Computed values

At the PBEsol ΔSCF on r2SCAN+rVV10 geometries level, an N atom (in C8H25HfN4; bonded to 2 C and Hf, and to Ge of the surface) of reacted Hf(NMe2)4 (turned into C8H26HfN4O (with H2O from the slab, on Ge and O)) on Ge(100)-2×1 surface saturated with H–Ge–Ge–OH dimers, all oriented the same way within a row (areal coverage of 0.78 per square nanometer) (remark: not checked against measurements; other products may be lower) shows a core-level N 1s binding-energy shift (relative to N bonded to 2 C and Hf in gaseous Hf(NMe2)4) of 0.25 eV.
According to r2SCAN, V on W's site in W2N (I41/amd) has a Bader charge of V of 1.13 e, a magnetic moment of V of 0 μB, a relaxation volume of -2.5 Å³ and a shortest V-N distance of 2.05 Å.
According to r2SCAN+rVV10, a surface Ga atom (bonded to 3 O, and to F of the adsorbate; 0.2 Å below the adsorbate-free surface's top heavy atom; one of 2 alike) beside reacted MoF6 (split into F4Mo (on Ga and O) and 2 × F (on Ga)) on bare β-Ga2O3(010) (coverage 0.73 per nm²) (remark: the surface is metastable, as it has a lower form; other products may be lower) has a shortest bond length Ga-O of 1.75 Å, a longest bond length Ga-O of 1.88 Å and a bond length Ga-F (to the adsorbate) of 1.94 Å.
At the rev-vdW-DF2 on r2SCAN+rVV10 geometries level, Hf single atom + V_S(top) + V_S(bottom), nearest pair, in free-standing 1T-TiS2 monolayer (remark: not checked against measurements; the empty opening is metastable; a trap on the path costs more to leave) shows a barrier to pass through the sheet from where it lands of 0.51 eV.
According to PW6B95-D3(BJ)//ωB97X-D3(BJ), the homogeneous gas reaction in which SiH(OCH3)3 and SiH4 swap ligands to yield SiH2(OCH3)2 and SiH3OCH3 (remark: not checked against measurements; part of the path wasn't followed, so the barrier may be higher) has a transition-state enthalpy at 298 K (relative to the separated reactants, singlet path) of 94.8 kJ/mol.
At the PBEsol on r2SCAN geometries level, an extra Rh atom in amorphous ZnSnO3 (mean over cells' lowest sites) (remark: not checked against measurements; a learned potential made the glass; a charge between them is left out, as it didn't stay on the guest; inside a band) shows a transition level above valence band (+3/-1) of 1.08 eV.
According to optB88-vdW//rev-vdW-DF2, the elementary step Al(CH3)3* → Al(CH3)2* + CH3* on Ru(0001) at an O precoverage of 9.8 nm⁻² (cell cross-section 1.02 nm^2) (remark: the same calculation in rev-vdW-DF2 missed its lab check on clean surfaces' barriers; any barrier to entering the layer is left out; no saddle, as the path falls straight to the products; the top lies below the separated reactants or products) has an energy of the proposed path's top relative to the gas-phase reactant of -1.60 eV.
At the binary-encounter-Bethe (BEB) theory on Hartree-Fock orbitals with an ωB97M-V threshold level, gaseous SnCl3(NH2) (name: amidotrichlorotin) (remark: this method missed its lab check) shows a peak total electron-impact ionization cross section of 14.4 Å².
At the level of a mean-field microkinetic model on r2SCAN+rVV10//rev-vdW-DF2 (worse than guessing on published processes), thermal (plasma-free) ALD of W on W(110), WCl6 + NH3 chemistry (doses: 10 Pa for 2 s then 100 Pa for 10 s, with 5 s purges) (remark: this model missed its lab check; saturation is unsure, as dense layers rebuild the surface; no growth of W, with solid WCl4 favoured; that may be false, as this functional puts deposition too far uphill) shows a net W growth per cycle (100 °C) of 0.00 atoms/nm².
According to ωB97M-V/SMD//B3LYP-D4, the aqueous In(OH)F(H2O)-NHIn(OH)2(H2O) + HCl reaction (In–N cleavage, InN cluster model) (route starting with metal binding of the new group, in 1 M pre-associated etchant with 3 extra explicit solvent waters) (remark: this method missed its lab check; the change with temperature is unreliable; the metal has fewer neighbors than in many solids, so may react far more easily than its film; the metal may hold too few waters; ωB97M-V's barriers on metals are below measured ones; forms with a further bridge, which can be much lower, were left out) has a log10 of the Eyring rate per bond in s⁻¹ (80 °C, 1 mol/L of preassociated etchant) of 2.9.
At the PBEsol ΔSCF on r2SCAN geometries level, Pt substituting for Ga in zinc-blende GaP (F-43m) (charge -3, atom: Ga with 4 P at 2.30 to 2.39 Å, 3.8 Å from the defect) (remark: such values missed their lab check, which had only other elements; one k-point can split like atoms by about 0.3 eV) shows a core-level Ga 2p binding-energy shift (relative to the perfect crystal) of -1.02 eV.
According to RPBE on r2SCAN geometries, Ga migration by the vacancy mechanism in Al (Fm-3m) (on Al's site, paired with a vacancy of Al) (remark: the same calculation in r2SCAN missed its lab check on differences between solutes) has an activation energy of diffusion with equilibrium vacancies of 1.08 eV and an activation energy of diffusion at a fixed vacancy concentration of 0.54 eV.